Q: What does HSE06 with spin-orbit coupling where it matters, over all directions give for SnP2S6 (R3, No. 146) (carriers: electrons)?
A: The electron band mass is 0.50 m₀.